Computed values

crystal & space group & system & method & remark & result \\
\hline
interstitial chlorine in amorphous indium gallium zinc oxide (In:Ga:Zn = 2:2:1) & - & at a site where it rests at charge -1 as a chloride ion, with Cl bonded to In at 2.60 Å, In at 2.61 Å, In at 2.65 Å, In at 2.86 Å, Fermi level at the conduction band minimum, against ½Cl2 & hybrid DFT (HSE06) & a learned potential made the glass; not checked against measurements; one site in one model & formation energy in charge state -1 -0.82 eV \\
β-Si3N4 & #176 & Nb_Si defect, defect charge of +1 & DFT (r2SCAN) & such values missed their lab check & mean initial-state N 1s binding energy shift from the pristine crystal for 2 atoms at 1.9 Å from the defect centre, 3rd highest in value of 3 inequivalent sets there 0.75 eV; initial-state N 1s core-level binding energy shift relative to the pristine crystal for an atom 1.9 Å from the defect center (2nd highest value among 3 inequivalent site types at that distance) 0.83 eV; N 1s binding energy shift from the defect-free crystal in the initial-state approximation, for one atom 1.9 Å from the defect centre (highest value of 3 site types at this distance) 1.10 eV; initial-state chemical shift of the nitrogen 1s binding energy for one atom 2.9 Å from the centre of the defect, referenced to the perfect lattice 1.01 eV; initial-state chemical shift of the nitrogen 1s binding energy for one atom 3.2 Å from the centre of the defect, referenced to the perfect lattice 0.79 eV; initial-state chemical shift of the nitrogen 1s binding energy for one atom 3.4 Å from the centre of the defect, referenced to the perfect lattice 0.61 eV \\
single H atom adsorbed on the fcc Al(100) surface in each periodic cell & - & surface cell area 128 Å² & PBEsol + Boltzmann transport & the same calculation in r2SCAN missed its lab check & diffuse scattering fraction 1 - p (0 for specular scattering) 0.163; thickness-normalised excess resistivity Δρ·d for one surface of a thick film 1.73 μΩ cm nm; σ_diff per defect 11.8 Å²; defect-induced increase in the resistivity-thickness product, scaled to a defect density of 1 nm⁻² 1.25 μΩ cm nm \\
Sc-doped wurtzite AlN (41.7% of cations replaced), dopants in full columns along [0001] & - & fully relaxed Al28Sc20N48 supercell & DFT-PBEsol & - & static k value perpendicular to the c-axis at fixed strain 10.47; static dielectric tensor component ε33 at fixed strain 15.57 \\